Relaxed structures from a DFT study of these cases:
- tricarbonyl(trimethylenemethane)ruthenium adsorbed on a full inhibitor layer of 3-hexyne (bound by hexyne → C6H10*; 0.6 per nm²) on a disordered RuO2 layer on Ru(0001), with 3.8 OH per nm² (a model of ruthenium's native oxide)
- the reaction O-H* + Ru(tmm)(CO)3 → O-Ru(CO)3(tmm·H)* (Ru(tmm)(CO)3 = tricarbonyl(trimethylenemethane)ruthenium) at a full inhibitor layer of 3-hexyne (bound by hexyne → C6H10*; 0.6 per nm²) on a disordered RuO2 layer on Ru(0001), with 3.8 OH per nm² (a model of ruthenium's native oxide)
- the reaction Ru(tmm)(CO)3 → Ru(tmm)(CO)2* + CO (Ru(tmm)(CO)3 = tricarbonyl(trimethylenemethane)ruthenium) at a full inhibitor layer of 3-hexyne (bound by hexyne → C6H10*; 0.6 per nm²) on a disordered RuO2 layer on Ru(0001), with 3.8 OH per nm² (a model of ruthenium's native oxide)

They can include metastable forms and reference structures, such as a clean host or a free molecule. Learned potentials proposed many of the starting structures, and made any amorphous part.

A slab (C12H22O37Ru92, net moment 1.3 μB), relaxed in r2SCAN+rVV10 with the first 25 atoms held:
163
Lattice="13.485 0 0 -6.7425 11.6784 0 0 0 27.5" pbc="T T F"
Ru 1.348 0.779 6
Ru 4.045 0.779 6
Ru 6.742 0.779 6
Ru 9.439 0.779 6
Ru 12.136 0.779 6
Ru 0 3.114 6
Ru 2.697 3.114 6
Ru 5.394 3.114 6
Ru 8.091 3.114 6
Ru 10.788 3.114 6
Ru -1.349 5.45 6
Ru 1.348 5.45 6
Ru 4.045 5.45 6
Ru 6.742 5.45 6
Ru 9.439 5.45 6
Ru -2.697 7.786 6
Ru 0 7.786 6
Ru 2.697 7.786 6
Ru 5.394 7.786 6
Ru 8.091 7.786 6
Ru -4.046 10.121 6
Ru -1.349 10.121 6
Ru 1.348 10.121 6
Ru 4.045 10.121 6
Ru 6.742 10.121 6
Ru 5.385 1.55 8.015
Ru 1.336 3.9 8.028
Ru 4.034 3.896 8.039
Ru 6.746 3.897 8.035
Ru 9.438 3.89 8.018
Ru -2.679 6.226 8.03
Ru -0.02 6.242 8.033
Ru -1.349 8.567 8.046
Ru 1.357 8.563 8.035
Ru 6.748 8.557 8.023
Ru -5.379 10.92 8.036
Ru -2.704 10.888 8.038
Ru 0.005 1.538 8.078
Ru 8.093 1.542 8.051
Ru 10.783 1.543 8.075
Ru 2.659 1.564 8.066
Ru -1.361 3.897 8.056
Ru 2.735 6.23 8.056
Ru 5.407 6.211 8.087
Ru 8.078 6.242 8.067
Ru -4.046 8.547 8.052
Ru 4.077 8.591 8.066
Ru -0.003 10.888 8.065
Ru 2.715 10.888 8.103
Ru 5.391 10.919 8.066
Ru 1.339 5.532 10.027
Ru 6.676 0.757 10.102
Ru 4.024 0.876 10.092
Ru 5.476 3.059 10.071
Ru 8.091 3.067 10.063
Ru 10.739 3.099 10.058
Ru -0.038 3.197 10.078
Ru 2.557 3.156 10.134
Ru 6.777 5.359 10.15
Ru 9.451 5.427 10.05
Ru -2.694 7.741 10.092
Ru -0.02 7.798 10.108
Ru 2.784 7.791 10.091
Ru 1.25 10.026 10.148
Ru -3.981 10.069 10.114
Ru 6.818 10.241 10.052
Ru 12.159 0.843 10.207
Ru 9.416 0.858 10.188
Ru -1.31 5.439 10.2
Ru 4.115 5.457 10.196
Ru 5.438 7.714 10.154
Ru 8.165 7.785 10.163
Ru -1.302 10.127 10.157
Ru 1.308 0.842 10.261
Ru 4.247 10.068 10.276
O 2.598 10.788 11.381
O -0.575 4.246 11.812
O -2.8 9.875 11.849
O 8.724 2.267 11.875
O 6.48 0.664 12.032
O 3.992 1.365 11.958
O 9.536 5.045 11.965
O 1.2 6.128 11.981
Ru 4.162 3.361 12.141
O 2.237 3.505 12.099
O 5.707 7.435 12.077
O 2.975 8.017 12.057
O 11.961 1.213 12.165
O 8.43 7.634 12.203
Ru 6.839 8.98 12.245
O 5.098 10.016 12.213
O 1.304 1.093 12.283
O 6.865 4.825 12.325
O 4.22 5.35 12.388
Ru 6.508 11.453 12.36
Ru -3.922 11.564 12.355
Ru 6.704 2.587 12.499
Ru -2.994 8.007 12.634
Ru -0.273 7.502 12.668
Ru 1.658 9.416 12.665
Ru -2.113 5.434 12.762
Ru -0.863 10.493 12.767
O -5.412 10.335 12.918
Ru 0.925 4.557 13.122
Ru 2.677 6.503 13.224
Ru 8.31 5.818 13.279
O 11 3.641 13.544
Ru 5.782 6.071 13.467
O -1.438 8.717 13.565
Ru 9.179 2.811 13.689
O 5.106 2.733 13.784
O -0.494 5.845 13.786
O -3.367 6.51 13.835
O 1.294 7.87 13.815
O 0.716 10.626 13.753
O -2.45 11.338 13.87
H 4.566 0.575 14.061
H 7.678 0.813 14.053
Ru 12.05 2.087 14.122
O 0.271 3.071 14.111
O 7.527 1.774 14.196
O 10.173 1.438 14.312
O 12.729 0.166 14.379
H 5.318 3.441 14.443
O 4.295 7.12 14.374
O 8.489 4.3 14.5
O 2.393 4.929 14.534
H 5.208 11.307 14.587
O 7.194 6.944 14.662
O 5.717 4.887 15.1
H 4.194 6.811 15.284
H 1.94 5.17 15.356
H 1.911 0.913 15.79
C 7.173 6.467 15.942
H 7.999 9.108 15.855
C 6.395 5.358 16.143
Ru 0.017 3.009 16.164
C 11.702 2.287 16.262
H 2.817 3.153 16.315
C 1.148 1.082 16.543
H 7.039 2.736 16.536
C -0.63 4.767 16.505
H 9.116 6.974 16.555
H 0.498 0.247 16.764
O 10.774 1.997 16.902
O -1.016 5.766 16.915
C 8.085 7.185 16.868
C 7.863 8.702 16.858
C 2.041 3.269 17.065
H 6.853 8.95 17.192
C 7.215 3.363 17.41
H 8.259 3.677 17.384
C 6.278 4.578 17.408
C 1.324 2.111 17.506
H 5.24 4.246 17.504
H -4.911 9.199 17.518
H 2.14 4.108 17.744
H 7.974 6.782 17.876
C 0.168 2.444 18.285
H 7.054 2.763 18.307
H 6.496 5.224 18.261
H -0.524 1.659 18.564
H 0.223 3.286 18.964
